Computed values

Within r²SCAN+rVV10, RbRaBi [P63/mmc] is found to have an electric field gradient V_zz at Rb of 3.96 ×10²¹ V/m², an asymmetry parameter of the electric field gradient at Rb of 0.00, an absolute value of the nuclear quadrupole coupling constant of rubidium of 12.8 MHz, a frequency of the uppermost Rb NQR line of 6.39 MHz, an electric field gradient V_zz at Ra of -9.90 ×10²¹ V/m² and an asymmetry parameter of the electric field gradient at Ra of 0.00.

C12H32N2O9 [C2] was studied in r²SCAN+rVV10, where its number of 2p electrons per carbon atom in filled states equals 2.8, its carbon 2p band centre (filled states only, valence band top at zero) equals -4.24 eV, its number of 1s electrons per hydrogen atom in filled states equals 0.6, its hydrogen 1s band centre (filled states only, valence band top at zero) equals -4.97 eV, its number of 2p electrons per oxygen atom in filled states equals 4.6 and its oxygen 2p band centre (filled states only, valence band top at zero) equals -3.20 eV.

Within DFT (r2SCAN), AgAu4Cu5 [P4/mmm] is found to have a ratio of absorption cross-section to particle volume for a small sphere suspended in water at wavelengths of 400 to 700 nm of 31 μm²/μm³ and a ratio of absorption cross-section to particle volume for a small sphere suspended in water at wavelengths of 700 to 1350 nm of 1.2 μm²/μm³.

C6H18Cl3InO3S3 [P-1] was studied in r²SCAN+rVV10, where its electric field gradient V_zz at In equals 2.48 ×10²¹ V/m², its asymmetry parameter of the electric field gradient at In equals 0.60, its absolute value of the nuclear quadrupole coupling constant of indium equals 46.4 MHz and its frequency of the uppermost In NQR line equals 7.50 MHz.

Cl2F4IrK [P4_2/mcm] was studied in DFT (r2SCAN), where its energy above the convex hull equals 28 meV atom⁻¹, its cohesion energy equals 3.49 eV/atom, its theoretical density equals 3.80 g/cm3 and its E_form (SOC) equals -1.742 eV/atom.

Within DFT (r2SCAN), F11Os2Sr [I4/mcm] is found to have a mean Bader charge on strontium atoms of 1.79 e, a mean Bader charge on osmium atoms of 2.59 e and a mean Bader charge on fluorine atoms of -0.63 e.

Within r²SCAN+rVV10, Rb2K3S3 [I4/m] is found to have a conduction-band density-of-states effective mass of 5.1 m0, a CB effective density of states at room temperature of 2.9e+20 per cm³, an energy distance from the lowest conduction band to the next of 2.57 eV, a valence-band hole effective mass of 7.4 m0, a DOS effective mass m*_DOS (holes) of 6.6 m0 and an effective density of states in the valence band at room temperature of 4.2e+20 per cm³.

Br2Pr [R3m] was studied in r²SCAN+rVV10, where its local magnetic moment on Pr excluding 4f moments equals 0.34 μB.

Within DFT (r2SCAN), Ir4ZnAl3 [Pmmm] is found to have an electric field gradient V_zz at Zn of 1.41 ×10²¹ V/m², an asymmetry parameter of the electric field gradient at Zn of 0.47, an absolute value of the nuclear quadrupole coupling constant of zinc of 4.15 MHz and a frequency of the uppermost Zn NQR line of 1.20 MHz.

Ca10O3Sb4 [I4/mmm] was studied in DFT (r2SCAN), where its Fermi-level DOS including spin-orbit effects equals 0.36 per eV per atom.

ZrTaSn [I4/mmm] was studied in DFT (r2SCAN), where its Ta–Ta nearest-neighbor distance equals 2.87 Å and its minimum zirconium–tin bond distance d_min equals 2.91 Å.

Within r²SCAN+U, Ca2CeCl8Rb [P2/m] is found to have a conduction-band effective mass at 2° from [10−1] of 32 m0.